- VMn2Rh (#123): r²SCAN field gradient Vzz (V) -0.04 ×10²¹ V/m², field gradient's asymmetry (V) 0.00, quadrupole coupling size (V) 0.053 MHz, highest NQR line (V) 0.011 MHz, field gradient Vzz (Mn) 2.14 ×10²¹ V/m², field gradient's asymmetry (Mn) 0.81
- K3GdF6 (P21/c), 155Gd Mössbauer spectrum: r²SCAN isomer shift against a source in SmPd3 (Gd) 0.55 mm/s, quadrupole coupling (Gd) 2.39 mm/s, field gradient Vzz (Gd) 5.42 ×10²¹ V/m², field gradient's asymmetry (Gd) 0.45
- Cs2Pa2S5 (#64): r²SCAN+rVV10 shifted to the HSE06 gap calculated onset above band gap 0.00 eV, onset of direct absorption at 10 per μm 0.75 eV, direct absorption at 589 nm 3.7 per μm, efficiency of an ideal solar cell 0.5 μm thick by direct absorption 24.3 %
- Ir2GeSi (P21/m): r²SCAN volume 14.9 Å³ per atom
- La8Zn2Ga (#12): r²SCAN plasma frequency 2.28 eV, rms Fermi velocity 2.63 ×10⁵ m/s, resistivity times mean free path 27.0 ×10⁻¹⁶ Ω m², lowest plasma frequency 1.98 eV, highest plasma frequency 2.50 eV, resistivity times mean free path along best axis 22.6 ×10⁻¹⁶ Ω m²
- ordered CaZn2In0.5Ga1.5 (#115): r²SCAN quadrupole coupling size (In) 147 MHz, highest NQR line (In) 24.5 MHz
- Cs2CrBr2Cl4 (Fmmm): r²SCAN+U+rVV10 electrons per atom (filled shells, Cl 3p) 5.5, band centre from the Fermi level (filled shells, Cl 3p) -1.56 eV
- Ca2Au2Al (#15): r²SCAN permittivity at 633 nm (ε1) -12, permittivity at 633 nm (ε2) 11